Computed values

Formula; Space group; System; Method; Remark; Result
cobalt monosilicide (CoSi); P213; randomly distributed Co vacancies, 12.0 per 100 lattice sites, or 24% of the Co sites; DFT (PBEsol); -; "r.m.s. atomic displacement √⟨u²⟩ relative to the lattice sites 0.08 angstrom; largest principal strain against the perfect crystal at equal volume (in any cell, uncertain by up to 2 points) 0.2 %"
3C-SiC; F-43m; interstitial B, charge +1, no free-carrier scattering, 1e20 defects/cm³; r2SCAN + T-matrix and Boltzmann transport; "this method missed its lab check on dopants that give free carriers; the defect's scattering is probably a little low"; "average inverse relaxation time for phonon-defect scattering at 2 THz (force-constant change ΔK only) 0.077 ns⁻¹; average inverse relaxation time for phonon-defect scattering at 3 THz (force-constant change ΔK only) 0.45 ns⁻¹; average inverse relaxation time for phonon-defect scattering at 4 THz (force-constant change ΔK only) 1.7 ns⁻¹; average inverse relaxation time for phonon-defect scattering at 6 THz (force-constant change ΔK only) 19 ns⁻¹; average inverse relaxation time for phonon-defect scattering at 8 THz (force-constant change ΔK only) 110 ns⁻¹; average inverse relaxation time for phonon-defect scattering at 12 THz (force-constant change ΔK only) 99 ns⁻¹"
the gas-phase dissociative ionization e⁻ + AlH3(OH2) → AlH3⁺ + H2O + 2 e⁻; -; -; r2SCAN-D4//ωB97X-D3(BJ); not checked against measurements; reaction threshold energy from thermochemistry at 0 K 10.97 eV
gas-phase reaction SeH(NHtBu) → SeH(NH2) + Me2C=CH2; -; -; CCSD(T)//PBE0-D3(BJ); not checked against measurements; molar enthalpy of reaction, Δ_rH_m, at 298 K 76.6 kJ mol⁻¹